Calculated properties

With r²SCAN, we obtain for ScCo2Ga (P4/mmm) a reflectivity for light of wavelength 450 nm of 49 %, a reflectivity for light of wavelength 550 nm of 57 %, a reflectivity for light of wavelength 633 nm of 56 % and a reflectivity for light of wavelength 650 nm of 56 %.
Calculations on Yb2MgSi2 (P4/mbm, #127) with r²SCAN yield a reflectivity for light of wavelength 450 nm of 43 %, a reflectivity for light of wavelength 550 nm of 41 %, a reflectivity for light of wavelength 633 nm of 39 % and a reflectivity for light of wavelength 650 nm of 39 %.